Sn<sub>2</sub>Si<sub>3</sub>Ge<sub>5</sub> (Cm, no. 8), B at the Si position (site 2 of 3), sublattice concentration 1/9 by GGA-PBE → computed energy of the lowest unoccupied state relative to the highest occupied state 0.000 eV